Calculated properties

Q: What does r²SCAN give for CoLaN$_{3}$ (C2/m)?
A: The a-axis lattice thermal conductivity at 300 K (r2SCAN, phonon BTE) is 4.00 W/m·K, the phonon thermal conductivity along b at 300 K from r²SCAN Boltzmann transport calculations is 2.29 W/m·K, the c-axis lattice thermal conductivity at 300 K from the Boltzmann transport equation with r2SCAN is 2.49 W/m·K, the phonon mean free path at 50% cumulative lattice thermal conductivity at 300 K (BTE, r2SCAN) is 24.1 nm, the direction-averaged phonon thermal conductivity of the isotopically pure crystal at 300 K from the Boltzmann transport equation with r2SCAN is 2.93 W/m·K and the four-phonon scattering rate of heat-carrying phonons normalized to their total rate at 300 K (Boltzmann equation, r2SCAN functional) is 24.0 %.

Q: What does r²SCAN give for SnK (I4$_{1}$/acd)?
A: The a-axis lattice thermal conductivity at 300 K (r2SCAN, phonon BTE) is 0.40 W/m·K, the phonon thermal conductivity along b at 300 K from r²SCAN Boltzmann transport calculations is 0.40 W/m·K, the c-axis lattice thermal conductivity at 300 K from the Boltzmann transport equation with r2SCAN is 0.35 W/m·K, the phonon mean free path at 50% cumulative lattice thermal conductivity at 300 K (BTE, r2SCAN) is 22.5 nm, the direction-averaged phonon thermal conductivity of the isotopically pure crystal at 300 K from the Boltzmann transport equation with r2SCAN is 0.38 W/m·K and the four-phonon scattering rate of heat-carrying phonons normalized to their total rate at 300 K (Boltzmann equation, r2SCAN functional) is 10.7 %.

Q: What does r²SCAN give for cubic spinel In$_{5}$CuS$_{8}$?
A: The a-axis lattice thermal conductivity at 300 K (r2SCAN, phonon BTE) is 3.49 W/m·K, the phonon thermal conductivity along b at 300 K from r²SCAN Boltzmann transport calculations is 3.49 W/m·K, the c-axis lattice thermal conductivity at 300 K from the Boltzmann transport equation with r2SCAN is 3.49 W/m·K, the phonon mean free path at 50% cumulative lattice thermal conductivity at 300 K (BTE, r2SCAN) is 67.6 nm, the direction-averaged phonon thermal conductivity of the isotopically pure crystal at 300 K from the Boltzmann transport equation with r2SCAN is 3.49 W/m·K and the four-phonon scattering rate of heat-carrying phonons normalized to their total rate at 300 K (Boltzmann equation, r2SCAN functional) is 10.1 %.

Task: estimate the r²SCAN result for monoclinic digallium trisulfide (Cc).
Answer: a-axis lattice thermal conductivity at 300 K (r2SCAN, phonon BTE) 7.93 W/m·K, phonon thermal conductivity along b at 300 K from r²SCAN Boltzmann transport calculations 6.29 W/m·K, c-axis lattice thermal conductivity at 300 K from the Boltzmann transport equation with r2SCAN 10.66 W/m·K, phonon mean free path at 50% cumulative lattice thermal conductivity at 300 K (BTE, r2SCAN) 100.2 nm, direction-averaged phonon thermal conductivity of the isotopically pure crystal at 300 K from the Boltzmann transport equation with r2SCAN 7.99 W/m·K and four-phonon scattering rate of heat-carrying phonons normalized to their total rate at 300 K (Boltzmann equation, r2SCAN functional) 11.3 %

Q: What does r²SCAN give for Hg$_{2}$GeSiAs$_{4}$ (I$\bar{4}$) (remark: without scattering by electrons)?
A: The a-axis lattice thermal conductivity at 300 K (r2SCAN, phonon BTE) is 1.15 W/m·K, the phonon thermal conductivity along b at 300 K from r²SCAN Boltzmann transport calculations is 1.15 W/m·K, the c-axis lattice thermal conductivity at 300 K from the Boltzmann transport equation with r2SCAN is 0.99 W/m·K, the direction-averaged phonon thermal conductivity of the isotopically pure crystal at 300 K from the Boltzmann transport equation with r2SCAN is 1.11 W/m·K and the maximum directional lattice thermal conductivity at 300 K from the Boltzmann transport equation with r2SCAN is 1.15 W/m·K.

Q: What does r²SCAN give for dialuminum tritelluride (Cc)?
A: The a-axis lattice thermal conductivity at 300 K (r2SCAN, phonon BTE) is 3.10 W/m·K, the phonon thermal conductivity along b at 300 K from r²SCAN Boltzmann transport calculations is 2.68 W/m·K, the c-axis lattice thermal conductivity at 300 K from the Boltzmann transport equation with r2SCAN is 4.23 W/m·K, the phonon mean free path at 50% cumulative lattice thermal conductivity at 300 K (BTE, r2SCAN) is 72.8 nm, the direction-averaged phonon thermal conductivity of the isotopically pure crystal at 300 K from the Boltzmann transport equation with r2SCAN is 3.35 W/m·K and the four-phonon scattering rate of heat-carrying phonons normalized to their total rate at 300 K (Boltzmann equation, r2SCAN functional) is 11.8 %.

Q: What does r2SCAN+rVV10 give for Cu2CdSiTeSe3 (Cm)?
A: The a-axis lattice thermal conductivity at 300 K (r2SCAN, phonon BTE) is 3.49 W/m·K, the phonon thermal conductivity along b at 300 K from r²SCAN Boltzmann transport calculations is 3.39 W/m·K, the c-axis lattice thermal conductivity at 300 K from the Boltzmann transport equation with r2SCAN is 3.08 W/m·K, the phonon mean free path at 50% cumulative lattice thermal conductivity at 300 K (BTE, r2SCAN) is 137.8 nm, the direction-averaged phonon thermal conductivity of the isotopically pure crystal at 300 K from the Boltzmann transport equation with r2SCAN is 3.29 W/m·K and the four-phonon scattering rate of heat-carrying phonons normalized to their total rate at 300 K (Boltzmann equation, r2SCAN functional) is 15.7 %.

Task: estimate the r²SCAN result for gallium monoarsenide.
Answer: a-axis lattice thermal conductivity at 300 K (r2SCAN, phonon BTE) 44.30 W/m·K, phonon thermal conductivity along b at 300 K from r²SCAN Boltzmann transport calculations 44.30 W/m·K, c-axis lattice thermal conductivity at 300 K from the Boltzmann transport equation with r2SCAN 44.30 W/m·K, phonon mean free path at 50% cumulative lattice thermal conductivity at 300 K (BTE, r2SCAN) 179.9 nm, direction-averaged phonon thermal conductivity of the isotopically pure crystal at 300 K from the Boltzmann transport equation with r2SCAN 45.34 W/m·K and four-phonon scattering rate of heat-carrying phonons normalized to their total rate at 300 K (Boltzmann equation, r2SCAN functional) 10.0 %
In experiments on GaAs (F-43m), the thermal conductivity is 0.44 W/(cm K), or 44 W/(m K) and the thermal conductivity is 44 W/(m K) (zincblende, 298 K).

Q: What does r²SCAN give for Y6TeO12 (R-3)?
A: The a-axis lattice thermal conductivity at 300 K (r2SCAN, phonon BTE) is 5.83 W/m·K, the phonon thermal conductivity along b at 300 K from r²SCAN Boltzmann transport calculations is 5.83 W/m·K, the c-axis lattice thermal conductivity at 300 K from the Boltzmann transport equation with r2SCAN is 7.58 W/m·K, the phonon mean free path at 50% cumulative lattice thermal conductivity at 300 K (BTE, r2SCAN) is 48.7 nm, the direction-averaged phonon thermal conductivity of the isotopically pure crystal at 300 K from the Boltzmann transport equation with r2SCAN is 6.42 W/m·K and the four-phonon scattering rate of heat-carrying phonons normalized to their total rate at 300 K (Boltzmann equation, r2SCAN functional) is 6.0 %.

Task: estimate the r2SCAN+rVV10 result for InSCl (P21/c).
Answer: a-axis lattice thermal conductivity at 300 K (r2SCAN, phonon BTE) 0.70 W/m·K, phonon thermal conductivity along b at 300 K from r²SCAN Boltzmann transport calculations 1.71 W/m·K, c-axis lattice thermal conductivity at 300 K from the Boltzmann transport equation with r2SCAN 1.09 W/m·K, phonon mean free path at 50% cumulative lattice thermal conductivity at 300 K (BTE, r2SCAN) 12.5 nm, direction-averaged phonon thermal conductivity of the isotopically pure crystal at 300 K from the Boltzmann transport equation with r2SCAN 1.15 W/m·K and four-phonon scattering rate of heat-carrying phonons normalized to their total rate at 300 K (Boltzmann equation, r2SCAN functional) 30.0 %

Q: What does r²SCAN give for LaP2 (Cc)?
A: The a-axis lattice thermal conductivity at 300 K (r2SCAN, phonon BTE) is 3.02 W/m·K, the phonon thermal conductivity along b at 300 K from r²SCAN Boltzmann transport calculations is 2.66 W/m·K, the c-axis lattice thermal conductivity at 300 K from the Boltzmann transport equation with r2SCAN is 3.11 W/m·K, the phonon mean free path at 50% cumulative lattice thermal conductivity at 300 K (BTE, r2SCAN) is 74.3 nm, the direction-averaged phonon thermal conductivity of the isotopically pure crystal at 300 K from the Boltzmann transport equation with r2SCAN is 2.96 W/m·K and the four-phonon scattering rate of heat-carrying phonons normalized to their total rate at 300 K (Boltzmann equation, r2SCAN functional) is 2.7 %.

Task: estimate the r2SCAN+rVV10 result for HgTmCsS$_{3}$ (Cmcm).
Answer: a-axis lattice thermal conductivity at 300 K (r2SCAN, phonon BTE) 2.02 W/m·K, phonon thermal conductivity along b at 300 K from r²SCAN Boltzmann transport calculations 0.59 W/m·K, c-axis lattice thermal conductivity at 300 K from the Boltzmann transport equation with r2SCAN 1.31 W/m·K, phonon mean free path at 50% cumulative lattice thermal conductivity at 300 K (BTE, r2SCAN) 9.1 nm, direction-averaged phonon thermal conductivity of the isotopically pure crystal at 300 K from the Boltzmann transport equation with r2SCAN 1.31 W/m·K and four-phonon scattering rate of heat-carrying phonons normalized to their total rate at 300 K (Boltzmann equation, r2SCAN functional) 19.2 %